Crystal; Case; Theory; Remark; ⁷¹Ga quadrupolar coupling constant C_Q [MHz]
low-density non-crystalline InGaZnO4 (mass density 5.53 g/cm³); Ga atom (bonded to 4 O at 1.82 to 1.88 Å), defect-free, melt-quenched sample 3; LAK on r2SCAN geometries; "such values missed their lab check; a learned potential made the glass"; -11.2